Q: What does rev-vdW-DF2 give for a freestanding sheet of Sn2SSe (P2_1/m) (1 layer thick)?
A: The cleaving energy is 0.48 J/m².

Q: What does DFT-PBEsol give for the ZnMg2O3 (10-10) surface (P-3m1) (10.4 Å thick film)?
A: The ionization potential is 3.98 eV.

Q: What does r2SCAN+D3(BJ) give for substitutional silver on the zinc site (Ag_Zn) (site 4 of 4) in Zn5Mg3O8 (Cm) (substituted fraction x = 1/10)?
A: The net magnetic moment of the simulation cell (spin only) is 1 μB and the maximum spin magnetic moment on a single atom is 0.297 μB.

Q: What does DFT-PBEsol give for substitutional silicon on the antimony site (Si_Sb) in Al2GaInSbAs3 (Pm) (substituted fraction x = 1/4)?
A: The a-axis length is 7.250 angstrom, the b is 4.059 angstrom, the cell parameter along the c axis is 7.249 angstrom, the ⟨dNN⟩ (dopant site, 4-fold coordination) is 2.457 angstrom and the volumetric strain based on volume per atom is -2.101 %.

Q: What does DFT-PBEsol give for HfAg2BaO4 (C2/m)?
A: The a-axis length is 12.49 angstrom, the b is 3.388 angstrom, the cell parameter along the c axis is 6.684 angstrom, the mass density is 7.077 g/cm³, the average nearest-neighbor distance is 2.100 angstrom and the lattice parameter β (conventional cell) is 98.74 degrees.

Q: What does DFT (LDA) give for TiHfZr2O8 (Immm)?
A: The calculated E_gap is 2.56 eV.

Task: estimate the DFT (LDA) result for substitutional phosphorus on the selenium site (P_Se) (site 2 of 5) in W4Se5Te3 (P3m1) (6.67% P doping).
Answer: calculated gap between the highest occupied and lowest unoccupied levels 0.000 eV

Q: What does DFT-PBEsol give for MoWN2 (P3m1) (remark: without LO-TO splitting)?
A: The highest Γ-point phonon frequency is 737 1/cm.

Task: estimate the vdW-DF2 result for a neutral selenium vacancy (V_Se) in W2S3Se (P3m1) (24-atom simulation cell, with respect to the elemental phases) (remark: doubtful: it includes the strain energy of another functional's geometry).
Answer: formation enthalpy 1.01 eV

Task: estimate the DFT-PBEsol result for SnOS (P213).
Answer: calculated min. direct gap 0.352 eV

Q: What does DFT-r2SCAN give for a neutral arsenic vacancy (V_As) in AuLiAsCl (Pmmn) (32-atom simulation cell, with respect to the elemental phases) (remark: doubtful: it includes the strain energy of another functional's geometry)?
A: The formation enthalpy is 0.68 eV.

Task: estimate the PBE+D3(BJ) result for a sheet of WSTe (P-3m1) (3 layers).
Answer: average nearest-neighbor distance 2.524 angstrom, out-of-plane distance between the outermost atoms 16.42 angstrom and mean interlayer spacing ⟨d⟩ 6.504 angstrom